According to transition-state theory with Eckart tunneling on PW6B95-D3(BJ)//ωB97X-D3(BJ), the metathesis reaction MoO₂Cl₂ + Ga(CH₃)₃ → MoO₂(CH₃)Cl + Ga(CH₃)₂Cl in the gas phase (remark: not checked against measurements; overstated, as the saddle lies below the reactants) has a log10 rate constant (cm3 molecule-1 s-1, 100 °C, high-P limit) of -15.1, a log10 rate constant (cm3 molecule-1 s-1, 200 °C, high-P limit) of -15.1, a log10 rate constant (cm3 molecule-1 s-1, 300 °C, high-P limit) of -15.1 and a log10 rate constant (cm3 molecule-1 s-1, 400 °C, high-P limit) of -15.1.

At the transition-state theory with Eckart tunneling on PW6B95-D3(BJ)//ωB97X-D3(BJ) level, the homogeneous gas-phase protolytic reaction between SiH(CH₃)₃ and PH₃ producing CH₃Si(CH₃)₂PH₂ and H₂ (remark: the same calculation in ωB97M-V missed its lab check on rates) shows a log10 rate constant (cm3 molecule-1 s-1, 100 °C, high-P limit) of -46.7, a log10 rate constant (cm3 molecule-1 s-1, 200 °C, high-P limit) of -39.9, a log10 rate constant (cm3 molecule-1 s-1, 300 °C, high-P limit) of -35.2 and a log10 rate constant (cm3 molecule-1 s-1, 400 °C, high-P limit) of -31.9.

According to transition-state theory with Eckart tunneling on CCSD(T)//ωB97X-D3(BJ), the gas-phase protolysis Ti(CH3)Cl3 + HN(CH3)2 → Ti(N(CH3)2)(CH3)Cl2 + HCl (remark: the same calculation in ωB97M-V missed its lab check on rates; its basis overbinds saddles with such heavy atoms, so the barrier is probably too low) has a log10 rate constant (cm3 molecule-1 s-1, 100 °C, high-P limit) of -21.3, a log10 rate constant (cm3 molecule-1 s-1, 200 °C, high-P limit) of -19.8, a log10 rate constant (cm3 molecule-1 s-1, 300 °C, high-P limit) of -18.8 and a log10 rate constant (cm3 molecule-1 s-1, 400 °C, high-P limit) of -18.0.

At the transition-state theory with Eckart tunneling on ωB97M-V//ωB97X-D3(BJ) level, the gas-phase abstraction Ni(EtCp)2 + CH3 → Ni(cyclo[C(CHCH3)CHCHCHCH])(EtCp) + CH4 (remark: not checked against measurements; spin-contaminated; part of the path wasn't followed, so the barrier may be higher) shows a log10 rate constant (cm3 molecule-1 s-1, 100 °C, high-P limit) of -17.3, a log10 rate constant (cm3 molecule-1 s-1, 200 °C, high-P limit) of -16.6, a log10 rate constant (cm3 molecule-1 s-1, 300 °C, high-P limit) of -16.1 and a log10 rate constant (cm3 molecule-1 s-1, 400 °C, high-P limit) of -15.6.

At the transition-state theory with Eckart tunneling on PBE0-D3(BJ)//ωB97X-D3(BJ) level, the metathesis reaction TaF₅ + In(CH₃)₃ → Ta(CH₃)F₄ + In(CH₃)₂F in the gas phase (remark: not checked against measurements; in ωB97M-V at 300 °C it's limited by the products' separation, so only an upper bound; overstated, as the saddle lies below the reactants) shows a log10 rate constant (cm3 molecule-1 s-1, 100 °C, high-P limit) of -15.4, a log10 rate constant (cm3 molecule-1 s-1, 200 °C, high-P limit) of -14.0, a log10 rate constant (cm3 molecule-1 s-1, 300 °C, high-P limit) of -13.2 and a log10 rate constant (cm3 molecule-1 s-1, 400 °C, high-P limit) of -12.7.

At the transition-state theory with Eckart tunneling on PW6B95-D3(BJ)//ωB97X-D3(BJ) level, the gas-phase reaction Al(CH3CH(CH3)O)(CH3)2 + Si(OH)3(Si(OH)3) → Al(CH3CH(CH3)O)(Si(OH)3)(CH3) + Si(OH)3(CH3) (second reactant: a molecular model of an oxygen vacancy, which is an Si-Si bond; surface modeled: silica) (remark: not checked against measurements; the pair has a much lower bound form, so the molecule may stay on the site instead; another of the model's groups binds in the highest saddle, which may lie too low; a lower saddle may exist; overstated, as the saddle lies below the reactants) shows a log10 rate constant (cm3 molecule-1 s-1, 100 °C, high-P limit) of -18.9, a log10 rate constant (cm3 molecule-1 s-1, 200 °C, high-P limit) of -18.9, a log10 rate constant (cm3 molecule-1 s-1, 300 °C, high-P limit) of -18.9 and a log10 rate constant (cm3 molecule-1 s-1, 400 °C, high-P limit) of -18.8.

According to transition-state theory with Eckart tunneling on ωB97M-V//ωB97X-D3(BJ), the homogeneous gas-phase protolytic reaction between GeCl₄ and PH₃ producing GeCl₃PH₂ and HCl (remark: this method missed its lab check on rates) has a log10 rate constant (cm3 molecule-1 s-1, 100 °C, high-P limit) of -34.4, a log10 rate constant (cm3 molecule-1 s-1, 200 °C, high-P limit) of -29.8, a log10 rate constant (cm3 molecule-1 s-1, 300 °C, high-P limit) of -26.8 and a log10 rate constant (cm3 molecule-1 s-1, 400 °C, high-P limit) of -24.7.

According to transition-state theory with Eckart tunneling on PW6B95-D3(BJ)//ωB97X-D3(BJ), the gas-phase ligand exchange PtCl2(CO)2 + GeH4 → PtHCl(CO)2 + GeH3Cl (remark: not checked against measurements) has a log10 rate constant (cm3 molecule-1 s-1, 100 °C, high-P limit) of -28.4, a log10 rate constant (cm3 molecule-1 s-1, 200 °C, high-P limit) of -25.2, a log10 rate constant (cm3 molecule-1 s-1, 300 °C, high-P limit) of -23.1 and a log10 rate constant (cm3 molecule-1 s-1, 400 °C, high-P limit) of -21.6.

At the transition-state theory with Eckart tunneling on PW6B95-D3(BJ)//ωB97X-D3(BJ) level, the gas-phase ligand exchange Ta(N(CH₃)₂)5 + SiH₂Cl₂ → TaH(N(CH₃)₂)4 + SiHCl₂N(CH₃)₂ (remark: not checked against measurements; overstated, as the saddle lies below the reactants) shows a log10 rate constant (cm3 molecule-1 s-1, 100 °C, high-P limit) of -17.8, a log10 rate constant (cm3 molecule-1 s-1, 200 °C, high-P limit) of -17.8, a log10 rate constant (cm3 molecule-1 s-1, 300 °C, high-P limit) of -17.7 and a log10 rate constant (cm3 molecule-1 s-1, 400 °C, high-P limit) of -17.7.

According to transition-state theory with Eckart tunneling on PBE0-D3(BJ)//ωB97X-D3(BJ), the gas-phase ligand exchange PtH(MeCp)(CH3)2 + BH3 → PtH2(MeCp)(CH3) + BH2CH3 (remark: not checked against measurements; a lower saddle may exist) has a log10 rate constant (cm3 molecule-1 s-1, 100 °C, high-P limit) of -21.6, a log10 rate constant (cm3 molecule-1 s-1, 200 °C, high-P limit) of -19.9, a log10 rate constant (cm3 molecule-1 s-1, 300 °C, high-P limit) of -18.8 and a log10 rate constant (cm3 molecule-1 s-1, 400 °C, high-P limit) of -17.9.

According to transition-state theory with Eckart tunneling on r2SCAN-D4//ωB97X-D3(BJ), WBr₅ + (CH₃)₂NNH₂ → W(CH₃N(CH₃)NH)Br₄ + HBr (protonolysis, gas phase) (remark: the same calculation in ωB97M-V missed its lab check on rates; overstated, as the saddle lies below the reactants; strong spin-orbit coupling is left out) has a log10 rate constant (cm3 molecule-1 s-1, 100 °C, high-P limit) of -12.3, a log10 rate constant (cm3 molecule-1 s-1, 200 °C, high-P limit) of -13.1, a log10 rate constant (cm3 molecule-1 s-1, 300 °C, high-P limit) of -13.6 and a log10 rate constant (cm3 molecule-1 s-1, 400 °C, high-P limit) of -13.9.

At the transition-state theory with Eckart tunneling on CCSD(T)//ωB97X-D3(BJ) level, the homogeneous gas-phase protolytic reaction between WO(OH)₂Cl₂ and H₂O producing WO(OH)₃Cl and HCl (remark: the same calculation in ωB97M-V missed its lab check on rates; its basis overbinds saddles with such heavy atoms, so the barrier is probably too low) shows a log10 rate constant (cm3 molecule-1 s-1, 100 °C, high-P limit) of -14.9, a log10 rate constant (cm3 molecule-1 s-1, 200 °C, high-P limit) of -14.6, a log10 rate constant (cm3 molecule-1 s-1, 300 °C, high-P limit) of -14.4 and a log10 rate constant (cm3 molecule-1 s-1, 400 °C, high-P limit) of -14.3.

At the transition-state theory with Eckart tunneling on r2SCAN-D4//ωB97X-D3(BJ) level, the gas-phase protolysis Cu(hfac)(vtms) + HI → Cu(vtms)I + Hhfac (Hhfac: hexafluoroacetylacetone (enol), hfac: hexafluoroacetylacetonate, vtms: vinyltrimethylsilane, SiC5H12) (remark: the same calculation in ωB97M-V missed its lab check on rates) shows a log10 rate constant (cm3 molecule-1 s-1, 100 °C, high-P limit) of -15.2, a log10 rate constant (cm3 molecule-1 s-1, 200 °C, high-P limit) of -15.0, a log10 rate constant (cm3 molecule-1 s-1, 300 °C, high-P limit) of -14.8 and a log10 rate constant (cm3 molecule-1 s-1, 400 °C, high-P limit) of -14.6.

According to transition-state theory with Eckart tunneling on CCSD(T)//ωB97X-D3(BJ), the gas-phase addition MoOCl3 + SiH2Cl2 → Mo(SiH2ClO)Cl4 (remark: not checked against measurements; may be far slower at low pressure; its basis overbinds saddles with such heavy atoms, so the barrier is probably too low) has a log10 rate constant (cm3 molecule-1 s-1, 100 °C, high-P limit) of -25.3, a log10 rate constant (cm3 molecule-1 s-1, 200 °C, high-P limit) of -23.3, a log10 rate constant (cm3 molecule-1 s-1, 300 °C, high-P limit) of -21.9 and a log10 rate constant (cm3 molecule-1 s-1, 400 °C, high-P limit) of -21.0.

According to transition-state theory with Eckart tunneling on r2SCAN-D4//ωB97X-D3(BJ), O + SiH₃N(CH₃)₂ → OH + SiH₃N(CH₂)(CH₃) (abstraction, gas phase) has a log10 rate constant (cm3 molecule-1 s-1, 100 °C, high-P limit) of -9.2, a log10 rate constant (cm3 molecule-1 s-1, 200 °C, high-P limit) of -9.2, a log10 rate constant (cm3 molecule-1 s-1, 300 °C, high-P limit) of -9.1 and a log10 rate constant (cm3 molecule-1 s-1, 400 °C, high-P limit) of -9.1.

According to transition-state theory with Eckart tunneling on PW6B95-D3(BJ)//ωB97X-D3(BJ), the homogeneous gas-phase protolytic reaction between WOF₂I₂ and HI producing WOFI₃ and HF (remark: the same calculation in ωB97M-V missed its lab check on rates) has a log10 rate constant (cm3 molecule-1 s-1, 100 °C, high-P limit) of -22.3, a log10 rate constant (cm3 molecule-1 s-1, 200 °C, high-P limit) of -20.4, a log10 rate constant (cm3 molecule-1 s-1, 300 °C, high-P limit) of -19.2 and a log10 rate constant (cm3 molecule-1 s-1, 400 °C, high-P limit) of -18.3.

At the transition-state theory with Eckart tunneling on PBE0-D3(BJ)//ωB97X-D3(BJ) level, the gas-phase acac-for-silyl exchange Co(acac)2 + SiH₂Cl₂ → Co(SiHCl₂)(acac) + Hacac (Hacac: acetylacetone (enol), acac: acetylacetonate) (remark: not checked against measurements) shows a log10 rate constant (cm3 molecule-1 s-1, 100 °C, high-P limit) of -32.4, a log10 rate constant (cm3 molecule-1 s-1, 200 °C, high-P limit) of -28.7, a log10 rate constant (cm3 molecule-1 s-1, 300 °C, high-P limit) of -26.2 and a log10 rate constant (cm3 molecule-1 s-1, 400 °C, high-P limit) of -24.5.

At the transition-state theory with Eckart tunneling on PBE0-D3(BJ)//ωB97X-D3(BJ) level, the gas-phase abstraction MoHCp(CO)3 + CH3 → MoCp(CO)3 + CH4 (remark: not checked against measurements; overstated, as the saddle lies below the reactants) shows a log10 rate constant (cm3 molecule-1 s-1, 100 °C, high-P limit) of -11.8, a log10 rate constant (cm3 molecule-1 s-1, 200 °C, high-P limit) of -11.9, a log10 rate constant (cm3 molecule-1 s-1, 300 °C, high-P limit) of -12.0 and a log10 rate constant (cm3 molecule-1 s-1, 400 °C, high-P limit) of -12.0.

At the transition-state theory with Eckart tunneling on PBE0-D3(BJ)//ωB97X-D3(BJ) level, the gas-phase abstraction Sc(Me-amd)Cp2 + OH → Sc(CH3NC(CH2)NCH3)Cp2 + H2O (Me-amd: N,N'-dimethylacetamidinate) (remark: not checked against measurements) shows a log10 rate constant (cm3 molecule-1 s-1, 100 °C, high-P limit) of -12.1, a log10 rate constant (cm3 molecule-1 s-1, 200 °C, high-P limit) of -12.5, a log10 rate constant (cm3 molecule-1 s-1, 300 °C, high-P limit) of -12.6 and a log10 rate constant (cm3 molecule-1 s-1, 400 °C, high-P limit) of -12.7.

According to transition-state theory with Eckart tunneling on PBE0-D3(BJ)//ωB97X-D3(BJ), the gas-phase abstraction Rh(EtCp)(chd) + OH → Rh(cyclo[C(CHCH3)CHCHCHCH])(chd) + H2O (chd: 1,3-cyclohexadiene) (remark: not checked against measurements; a lower saddle may exist; overstated, as the saddle lies below the reactants) has a log10 rate constant (cm3 molecule-1 s-1, 100 °C, high-P limit) of -10.7, a log10 rate constant (cm3 molecule-1 s-1, 200 °C, high-P limit) of -11.1, a log10 rate constant (cm3 molecule-1 s-1, 300 °C, high-P limit) of -11.4 and a log10 rate constant (cm3 molecule-1 s-1, 400 °C, high-P limit) of -11.6.

According to transition-state theory with Eckart tunneling on r2SCAN-D4//ωB97X-D3(BJ), the gas-phase ligand exchange Pt(acac)2 + SiH2I2 → Pt(acac)I + SiH2IOC(CH3)(CHC(CH3)(O)) (acac: acetylacetonate) (remark: not checked against measurements; a lower saddle may exist; the pair may be trapped as a complex) has a log10 rate constant (cm3 molecule-1 s-1, 100 °C, high-P limit) of -31.2, a log10 rate constant (cm3 molecule-1 s-1, 200 °C, high-P limit) of -27.8, a log10 rate constant (cm3 molecule-1 s-1, 300 °C, high-P limit) of -25.6 and a log10 rate constant (cm3 molecule-1 s-1, 400 °C, high-P limit) of -24.0.

According to transition-state theory with Eckart tunneling on ωB97M-V//ωB97X-D3(BJ), the metathesis reaction RuOF₄ + BCl₃ → RuOClF₃ + BCl₂F in the gas phase (remark: not checked against measurements; part of the path wasn't followed, so the barrier may be higher) has a log10 rate constant (cm3 molecule-1 s-1, 100 °C, high-P limit) of -17.4, a log10 rate constant (cm3 molecule-1 s-1, 200 °C, high-P limit) of -16.8, a log10 rate constant (cm3 molecule-1 s-1, 300 °C, high-P limit) of -16.3 and a log10 rate constant (cm3 molecule-1 s-1, 400 °C, high-P limit) of -16.0.

According to transition-state theory with Eckart tunneling on PBE0-D3(BJ)//ωB97X-D3(BJ), the metathesis reaction SiH(OCH₃)₃ + BH₃ → SiH₂(OCH₃)₂ + BH₂OCH₃ in the gas phase (remark: not checked against measurements; overstated, as the saddle lies below the reactants) has a log10 rate constant (cm3 molecule-1 s-1, 100 °C, high-P limit) of -12.8, a log10 rate constant (cm3 molecule-1 s-1, 200 °C, high-P limit) of -13.1, a log10 rate constant (cm3 molecule-1 s-1, 300 °C, high-P limit) of -13.3 and a log10 rate constant (cm3 molecule-1 s-1, 400 °C, high-P limit) of -13.4.

According to transition-state theory with Eckart tunneling on PW6B95-D3(BJ)//ωB97X-D3(BJ), the metathesis reaction SiHI₂CH₂CH₃ + Zn(C₂H₅)₂ → SiI₂(CH₂CH₃)₂ + ZnH(C₂H₅) in the gas phase (remark: not checked against measurements) has a log10 rate constant (cm3 molecule-1 s-1, 100 °C, high-P limit) of -30.3, a log10 rate constant (cm3 molecule-1 s-1, 200 °C, high-P limit) of -27.4, a log10 rate constant (cm3 molecule-1 s-1, 300 °C, high-P limit) of -25.5 and a log10 rate constant (cm3 molecule-1 s-1, 400 °C, high-P limit) of -24.1.